{"formula": "Cs₄RbInPb₈", "sg": "R3̄m", "xc": "r2SCAN+rVV10", "shear modulus [GPa]": 5, "Young's modulus [GPa]": 13}
{"formula": "Sc₄Ir₇Ge₆", "sg": "Im3̄m", "xc": "DFT (r2SCAN)", "shear modulus [GPa]": 112, "Young's modulus [GPa]": 282}